| Formula | Case | Theory | Remark | QTAIM charge of Ag [e] | Total magnetization [μ_B] |
|---|---|---|---|---|---|
| added Ag atom in a-InGaZnO4 | charge +2 e, most stable site in each amorphous cell, cell-averaged | DFT-r2SCAN | a learned potential made the glass | 0.93 | 1 |